crystal	symmetry	case	functional	result	experiment
(010)-oriented Ir₅Pt surface	Cmmm	17.3 Å film	r²SCAN	⟨d_NN⟩ 2.679 Å; z_max − z_min of the slab's atomic positions 15.33 Å; separation of the closest pair of atoms 2.660 Å	-
Co₉PdB₄P₂	C2/m	far pair	r²SCAN	lattice parameter a 7.690 Å; lattice constant b 10.20 Å; lattice parameter c 7.689 Å; shortest Pd···Pd pair distance d_min 5.437 Å	-
cadmium diphosphide	Pna2₁	-	HSE	computed largest energy gap near the Fermi level 2.113 eV; computed energy gap between occupied and unoccupied states 2.113 eV	CdP2 (phase not stated): band gap 2.02 eV
C15 TaV₂	-	Ca substitutional on Ta, 1 in 8	r²SCAN	energy of substitution 4.2 eV	-
CuFeCoGe₂	Pmma	-	r²SCAN	DOS near E_F (about ±0.4 eV) 0.565 states/eV per atom; isotropic Poisson ratio (VRH) 0.272; polycrystalline longitudinal sound velocity 6.121 km s⁻¹; polycrystalline transverse sound velocity 3.427 km s⁻¹; θ_D^el 488.8 K	-
delafossite copper(I) aluminate	R-3m	Ti substitutional on Cu, 1 in 13	TASK	cell spin magnetic moment 3 μ_B; highest spin magnetic moment among all atomic sites 1.452 μ_B	-
(110)-oriented Au₈Ag₃In₂ surface	Cmmm	7.0 Å film	HSE	computed electronic band gap 0.0 eV	-
(100)-oriented Nb₆WPt surface	I4/mmm	11.4 Å film	GGA-PBEsol	vacuum work function 4.5 eV	-